First-principles data

Cu16Zn7MnSn8Se24S8 (space group P1) by DFT-r2SCAN => density ρ 5.39 g/cm^3, E_hull (compound itself excluded from the hull) 18 meV per atom, cohesion energy 3.41 eV per atom